ThHfZr₂C₄ (No. 160) by DFT-r2SCAN -> net spin moment 0.00 Bohr magnetons per atom
Zr₄Al₃ (No. 191) by DFT-r2SCAN -> net spin moment 0.00 Bohr magnetons per atom
Th2Al3Si (P6/mmm) by DFT-r2SCAN -> net spin moment 0.00 Bohr magnetons per atom
Sr24Hf3MoO32 (P4/mmm) by DFT-r2SCAN (remark: the magnetic order is undecided) -> net spin moment 0.03 Bohr magnetons per atom
calcium metagermanate (No. 15) by DFT-r2SCAN -> net spin moment 0.00 Bohr magnetons per atom
Mo₁₅N₁₆ (No. 8) by DFT-r2SCAN -> net spin moment 0.00 Bohr magnetons per atom
GeTe3 (P1) by r²SCAN+rVV10 -> net spin moment 0.00 Bohr magnetons per atom
Sr2NiGa (R3m) by DFT-r2SCAN -> net spin moment 0.00 Bohr magnetons per atom
YHf3O (Pm-3m) by DFT-r2SCAN -> net spin moment 0.00 Bohr magnetons per atom
Er₄GeSe₃ (No. 139) by r²SCAN+rVV10 (remark: 4f moments left out) -> net spin moment 0.00 Bohr magnetons per atom
G-praseodymium disilicate by DFT-HSE06 (remark: 4f moments left out) -> net spin moment 0.00 Bohr magnetons per atom
NiTe7Se8O32 (P1) by DFT-r2SCAN (remark: the magnetic order is undecided) -> net spin moment 0.04 Bohr magnetons per atom
LuPt₂Si (No. 62) by DFT-PBEsol -> net spin moment 0.00 Bohr magnetons per atom
Zr₂Cr₄Si₅ (No. 72) by DFT-r2SCAN -> net spin moment 0.00 Bohr magnetons per atom
Sc₂Co₃Ge₅ (No. 36) by DFT-PBEsol -> net spin moment 0.00 Bohr magnetons per atom
SrCo₂As₂ (No. 139) by DFT-r2SCAN -> net spin moment 0.00 Bohr magnetons per atom
AgZn2AlS4 (I-42m) by DFT-r2SCAN -> net spin moment 0.00 Bohr magnetons per atom
Ca4Hg3Sb (Im-3m) by DFT-r2SCAN -> net spin moment 0.00 Bohr magnetons per atom
half-Heusler niobium iron antimonide by DFT-r2SCAN -> net spin moment 0.00 Bohr magnetons per atom
Y₃Au₂ (No. 127) by DFT-r2SCAN -> net spin moment 0.00 Bohr magnetons per atom
Sr₇In₃O₂ (No. 139) by DFT-r2SCAN -> net spin moment 0.00 Bohr magnetons per atom
magnesium pyroborate (No. 2) by DFT-HSE06 -> net spin moment 0.00 Bohr magnetons per atom
ordered CdTe₀.₂₅Se₀.₇₅ (No. 25) by r²SCAN+rVV10 -> net spin moment 0.00 Bohr magnetons per atom
rhenium monosilicide (No. 129) by DFT-r2SCAN -> net spin moment 0.00 Bohr magnetons per atom